According to r2SCAN+rVV10, SrLaPS in R3m has a magnitude of e²qQ/h at the S site of 1.42 MHz and a highest ν_NQR(S) of 0.710 MHz.
At the r2SCAN+U level, Sr2YGaCr2O7 in Ima2 shows a magnitude of e²qQ/h at the Cr site of 15.6 MHz and a highest ν_NQR(Cr) of 7.83 MHz.